First-principles data

calcite-type AlBO3 (space group R-3c) / diffusion Monte Carlo on cohesion (with LDA's fixed nodes, against r2SCAN) / cohesive energy correction ΔE_coh from diffusion quantum Monte Carlo -0.02 eV per atom